RuNi4Al5 in P4/m by DFT-r2SCAN (remark: doubtful: it includes the strain energy of another functional's geometry) => E_f -0.7 eV per atom
Ga2AlAsSb2 in Cm, Al-site Ge (Ge_{Al}), 1 in every 6 substituted by optB88-vdW (remark: doubtful: it includes the strain energy of another functional's geometry) => energy of substitution 1.1 eV
(11-20)-oriented MoGeO2 surface in R-3m, 4.2 Å slab by DFT-r2SCAN => work function Φ 3.8 eV
Ti2Mo3Si4 in P21/c, Si-site Bi (Bi_{Si}) (next to 4 Mo, 1 Si and 4 Ti), 1 in every 16 substituted by DFT-r2SCAN => unit cell dimension a 6.653 Å, b 6.682 Å, c 6.479 Å, mean distance between the dopant and its 9 nearest neighbours 2.819 Å, relative variation of the volume per atom 2.747 %
MgBi2F12 in P-1, sheet, 1 layer by HSE12s => calculated direct gap Eg,dir 5.516 eV
(010)-oriented IrPTe surface in Pmn21, 4.9 Å slab by DFT-r2SCAN => average nearest-neighbour interatomic distance 2.403 Å, film thickness measured between the outermost atomic centers 4.447 Å, separation of the closest pair of atoms 2.338 Å
AuNi5Se8 in F-43m, neutral Se vacancy (V_{Se}) (next to 4 Ni), supercell of 28 atoms by DFT-PBEsol => DOS within ~0.4 eV of EF 0.579 states/eV per atom
palladium ditelluride in Pa-3, Te-site S (S_{Te}), 1 in every 16 substituted by PET-OMAD-S (machine-learned potential) => energy of substitution 0.3 eV
(001)-oriented MgYGe surface in I4/mmm, 15.1 Å slab by AM05 => work function Φ 2.5 eV
(110)-oriented Nb5Cr4Fe surface in P4/mmm, 6.5 Å slab by r²SCAN+rVV10 => net spin moment 0.8 μB per atom
digallium pentatelluride in I4/m, Ga-site Ta (Ta_{Ga}), 1 in every 8 substituted by DFT-PBEsol => energy of substitution 2.2 eV
MgHfPtZn in F-43m by DFT-r2SCAN => DOS within ~0.4 eV of EF 0.380 states/eV per atom
Ca3Ni2Ga3 in P-1, neutral Ga on the Ni site (Ga_{Ni}), supercell of 32 atoms by DFT-HSE06 => DOS within ~0.4 eV of EF 0.410 states/eV per atom
Hf2VCN2 in P3m1 by DFT-HSE06 (remark: doubtful: it includes the strain energy of another functional's geometry) => E_f -1.3 eV per atom
BaZnGa in P-6m2, neutral interstitial Ga (Ga_{i}), supercell of 24 atoms by SCAN+rVV10 => DOS within ~0.4 eV of EF 0.687 states/eV per atom
SrGeV2O8 in C2/m, (100) surface, 8.4 Å film by DFT-HSE06 => calculated electronic band gap 2.4 eV
(100)-oriented BaIrRhB2 surface in I-4m2, 5.8 Å slab by HSE12s => DOS within ~0.2 eV of EF 0.377 states/eV per atom
(100)-oriented NaLi2CrO4 surface in I-42m, 10.0 Å slab by DFT-PBEsol => surface energy γ 0.6 J/m²
Y3PtPd2Sn3 in P-62m by DFT-r2SCAN => E_f -1.1 eV per atom
Ta2NbW9 in Immm by DFT-PBEsol => E_f -0.1 eV per atom
Sr2Sb in I4/mmm, (100) surface, 4.9 Å film by DFT-HSE06 => calculated electronic band gap 0.3 eV
BaAg2InSe4 in I-42m, neutral In vacancy (V_{In}), supercell of 32 atoms by DFT-HSE06 => DOS within ~0.4 eV of EF 0.300 states/eV per atom
AuCu4Sn3 in Pmm2 by DFT-r2SCAN => DOS within ~0.4 eV of EF 0.386 states/eV per atom
In8As7Sb in P-4m2, neutral Sb on the As site (Sb_{As}) (site 3 of 3), 32-atom cell, μi = μi(pure element) by PET-OMAD-S+D3(BJ) (machine-learned potential) => ΔEf 0.3 eV
(100)-oriented BaSrSi surface in Pnma, 16.8 Å slab by DFT-r2SCAN => calculated electronic band gap 0.3 eV
Hf3ZrPd4Ge4 in Pm by PET-OMat-S+D3(BJ) (machine-learned potential) => E_f -0.9 eV per atom
HfZrMoIr in F-43m, neutral Mo-on-Hf antisite, 32-atom cell, from the pure elements by MACE-MPA-0 (machine-learned potential) => ΔEf 1.4 eV
Ti2PSe2 in R-3m by r²SCAN+D3(BJ) => unit cell dimension a 3.504 Å, c 26.68 Å, D_calc 5.000 g cm⁻³, average nearest-neighbour interatomic distance 2.500 Å, mean layer spacing 8.893 Å
(100)-oriented Ba2CoB2O6 surface in C2/m, 12.5 Å slab by HISS (remark: not the ground state) => electron affinity (EA) 0.6 eV
In2Ga3P5 in I-4m2 by DFT-PBEsol => volume per atom 22 Å^3/atom
r-TiAl2 by DFT-HSE06 => DOS within ~0.4 eV of EF 0.323 states/eV per atom
orthorhombic La2CoO4, neutral Co vacancy (V_{Co}), 28-atom cell, μi = μi(pure element) by DFT-PBEsol (remark: doubtful) => ΔEf -0.9 eV